B segregated to the Σ11 (113)[1-10] symmetric tilt GB in face-centred cubic Rh, interstitial, 2.78 solute atoms per nm² / r2SCAN meta-GGA / smallest distance between an boron atom and any rhodium atom 2.08 angstrom / net Bader charge of the B solute atom 0.21 e / expansion normal to the boundary relative to the clean boundary 0.11 angstrom